Calculated properties

Compound  Space group  System  Method  Quadrupole coupling eQVzz/h of ⁶⁹Ga [MHz]  Net spin on the atom (in its Voronoi cell) [electrons]
β-Ga2O3  C2/m  C on O's site next to Si on Ga's site, charge 0, spin 1/2, on the Ga site with 4 O at a mean 1.84 Å and the O site with 3 Ga at a mean 1.87 Å, about C1 symmetry, nucleus: Ga with 3 O at 1.86 to 1.91 Å and 1 C at 1.89 Å, 1.89 Å from the atom with the most spin  PBEsol on HSE06 geometries  -39.9  0.011
hexagonal GaN  -  substitutional Ag on the Ga site, charge +1, spin 3/2, about C3v symmetry, nucleus: Ga with 4 N at 1.93 to 1.96 Å, 3.24 Å from the atom with the most spin, mean of 3 alike  DD-PBE0 on HSE06 geometries  11.5  0.000